We ran r²SCAN+rVV10 on the band of the Si-O stretch of OH bonded to Hf and Si (one mode per cell) at the reacting site after the step Ge-O-H* + HfCl4 → Ge-O-HfCl3* + HCl (earlier: GeCl4 binds at O-H and loses Cl as HCl, then H2O replaces the grafted group's Cl with OH, releasing HCl (three times)) on hydroxylated α-cristobalite SiO2(101) (single silanols, 4.9 OH/nm²) (1.6 nm² cell) (remark: the product may have lower forms; less sure, as it couples to atoms that were held) and found that its share of the named motion in the band is 74 %.